DFT results

La2YScS6 (No. 14), at 300 K by r²SCAN -> median free path (heat carriers) 27 nm, median speed (heat carriers) 2.2 km/s, median lifetime (heat carriers) 10 ps
LiGdO2 (No. 62), at 300 K by r²SCAN -> median free path (heat carriers) 39 nm, median speed (heat carriers) 2.8 km/s, median lifetime (heat carriers) 12 ps
Zn2OS (I-42d), at 300 K by r²SCAN -> median free path (heat carriers) 180 nm, median speed (heat carriers) 3.0 km/s, median lifetime (heat carriers) 55 ps
CoIn2SnO6 (R3), at 600 K by r²SCAN+U -> median free path (heat carriers) 34 nm, median speed (heat carriers) 3.0 km/s, median lifetime (heat carriers) 8.7 ps
Ba8SrSb6 (No. 148), at 300 K by r²SCAN+rVV10 -> median free path (heat carriers) 33 nm, median speed (heat carriers) 1.7 km/s, median lifetime (heat carriers) 18 ps
orthorhombic LaFeO3 (No. 62), at 600 K by r²SCAN+U -> median free path (heat carriers) 25 nm, median speed (heat carriers) 3.0 km/s, median lifetime (heat carriers) 7.1 ps
Ho2S3 (Pnma), at 600 K by r²SCAN -> median free path (heat carriers) 12 nm, median speed (heat carriers) 2.3 km/s, median lifetime (heat carriers) 5.1 ps
RbTaCl6 (No. 15), at 300 K by r²SCAN+rVV10 -> median free path (heat carriers) 5.5 nm, median speed (heat carriers) 1.4 km/s, median lifetime (heat carriers) 3.7 ps